Crystal  Symmetry  System  Theory  Result
tetragonal RhTiZr2  P4/mmm  -  SOGGA  formation energy -0.38 eV/atom
rhombohedral AuCsF6  R-3  -3% biaxial strain parallel to (10-10)  GAM  theoretical band gap 2.29 eV
cubic ordered Na0.75Li0.25Br  Pm-3m  -  PET-OMAD-S (machine-learned potential)  elastic Debye temperature 227.2 K
Sc2AsSe  P4/mmm  -  MACE-MPA-0 (machine-learned potential)  volume 20.3 Å³/atom
Mg3ZnO4  P3m1  +2% uniaxial strain along [0001], other dimensions held  PET-MAD-S 1.6 (machine-learned potential)  energy relative to the unstrained cell 3.189 meV/atom; uniaxial stress, positive in tension 4.238 GPa
tetragonal AgAl4Si  P4/mmm  -  HSE06  elastic constant C11 75.00 GPa; elastic constant C12 100.0 GPa; elastic constant C13 85.32 GPa; elastic constant C33 61.78 GPa; elastic constant C44 30.81 GPa
monoclinic Si6TiVZr  Cm  -  HSE06  formation energy -0.32 eV/atom
tetragonal BiNOSr4  I4mm  -  PBEsol  formation energy -1.17 eV/atom